With Stillinger-Weber (force field), we obtain for Cd2Zn3S2Se3 (space group R3m) (+2% biaxial strain in the (11-20) plane) an energy relative to the unstrained cell of 7.326 meV/atom and a mean in-plane stress, positive in tension of 2.472 GPa.
Calculations on trigonal Ge3C (space group P-3m1) with GFN1-xTB (tight binding) yield an elastic constant C33 of 201.3 GPa, an elastic constant C44 of 35.31 GPa, a Poisson's ratio (Hill average) of 0.348, a Vickers hardness (empirical estimate) of 4.854 GPa, a longitudinal speed of sound in a polycrystal of 5.189 km/s and a transverse speed of sound in a polycrystal of 2.502 km/s.
Calculations on rhombohedral Cs2KInCl6 (space group R-3) with r²SCAN yield a mean electron mass of 0.60 electron masses.
Calculations on tetragonal Sc3Ir2Tl (space group P4/mmm) with r2SCAN+SOC yield a calculated band gap of 0.00 eV.
In experiments on BiFeO3 (perovskite), the saturation moment per atom is 0.01 μB (in a saturating field, 5 K, weak ferromagnetism of canted antiferromagnet, epitaxial film, SQUID magnetometry). Calculations on rhombohedral BiFeO3 (+2% biaxial strain parallel to (10-10), zero out-of-plane strain) with GGA-PBEsol yield a net moment of 0.00 μB per atom.
With r²SCAN, we obtain for rhombohedral Mg2RuGa3 (space group R-3m) a resistivity at 300 K of 30.9 μΩ cm.
With GGA-PBEsol, we obtain for WNi3 (space group Pm-3n) (remark: without LO-TO splitting) a top optical phonon of 422 cm⁻¹.
With HSE, we obtain for Al2SiTe (space group I-42d) (remark: doubtful: it includes the strain energy of another functional's geometry) an energy of formation of -0.22 eV per atom.
With GGA-PBEsol, we obtain for orthorhombic ordered Hf0.5Ti0.5SiO4 (space group C222) (under uniaxial strain of -0.75% in the [010] direction) an energy relative to the unstrained cell of 0.406 meV/atom and a uniaxial stress, positive in tension of -1.623 GPa.
Calculations on trigonal CsPdO6Br (space group P312) (in the unit cell of CsPdO6I) with DD-RSH-CAM yield a calculated smallest direct gap of 4.434 eV.
Calculations on ScAg2Al3 (space group P6/mmm) with GGA-PBEsol yield a lowest optical phonon at the zone centre (negative if imaginary) of -53.77 cm⁻¹.
With vdW-DF3-opt2, we obtain for Hf2Si (space group P63/mmc) a density of states within about 0.2 eV of the Fermi level of 0.458 states/eV per atom.
Calculations on tetragonal ordered LiGa0.5Al0.5O2 (space group I-4) with MACE-MPA-0 (machine-learned potential) yield a lowest optical phonon at the zone centre (negative if imaginary) of 243.7 cm⁻¹.
Calculations on rhombohedral Pd3B2 (space group R-3c) with vdW-DF-C09 yield a density of states within about 0.2 eV of the Fermi level of 0.175 states/eV per atom.
With HSE, we obtain for orthorhombic CuGaSeTe (space group I212121) an energy of formation of -0.51 eV per atom.
Calculations on trigonal TaVN (space group P-3m1) with OFR2 yield a density of states within about 0.2 eV of the Fermi level of 0.601 states/eV per atom.